DFT results

When a freestanding sheet of alpha-ZrI2 (4 layers) is calculated with rVV10 (remark: doubtful: the gap is so narrow that the bands may be inverted), the effective mass of electrons is 0.69 m0.

When K2MoOF5 (space group I4mm, #107) is calculated with LDA (remark: doubtful), the effective mass of electrons is 7.67 m0.

When NbSe2Cl2 (space group P-1, #2) is calculated with HSE12 (remark: doubtful), the effective mass of electrons is 1.22 m0.

When Zn2HgS3 (space group Cmc21, #36) is calculated with GGA-PBEsol, the effective mass of electrons is 0.12 m0.

When InGaCrAlO6 (space group R3, #146) is calculated with LDA, the effective mass of electrons is 0.41 m0.

When Sn3SSe5 (space group P31m, #157) is calculated with r2SCAN+rVV10, the effective mass of electrons is 0.34 m0.

We ran LDA on BaSr2Bi2 (space group P-3m1) and found that its effective mass of electrons is 0.38 m0.

When a freestanding sheet of HgGaTeI (space group P3m1, #156) (1 layer) is calculated with r2SCAN+rVV10, the effective mass of electrons is 0.32 m0.

We ran GGA-PBEsol on Ba2Sr2O3 (space group Cmm2, #35) (remark: doubtful: the gap is so narrow that the bands may be inverted) and found that its effective mass of electrons is 0.27 m0.

We ran HSE06+D3(BJ) on a freestanding sheet of TiCl2 (space group R3m, #160) (3 layers) and found that its effective mass of electrons is 1.24 m0.

We ran GGA-PBEsol on K2NaAu3C6 (space group C2/m) and found that its effective mass of electrons is 0.36 m0.

When In2AlTeSe2 (space group Cm, #8) is calculated with r2SCAN+D3(BJ), the effective mass of electrons is 0.16 m0.

We ran HLE17 on Ba3CaTe3Se (space group Amm2, #38) (remark: doubtful) and found that its effective mass of electrons is 0.49 m0.

We ran HSE06 on KLaSSe (space group R3m, #160) and found that its effective mass of electrons is 0.60 m0.

We ran r2SCAN+D3(BJ) on a freestanding sheet of InGaSe3 (space group Cmc21, #36) (2 layers) and found that its effective mass of electrons is 0.19 m0.

We ran HSE06 on Zr3Mn3Ir3SiGe2 (space group Imm2, #44) and found that its effective mass of electrons is 0.70 m0.